1. ordered Mn4OsSi0.5Ge0.5 [C2/m]: PBEsol (remark: doubtful: it relaxed to a cell whose proportions differ from the given one's by over 8%) alloy formation enthalpy from the Cmmm parent compounds Mn4OsGe and Mn4OsSi 1.695 meV per atom, Poisson's ratio ν_H in the Hill approximation 0.321, isotropic aggregate V_P 5.281 km/s, isotropic aggregate V_S 2.709 km/s, θ_D from elastic constants 397.5 K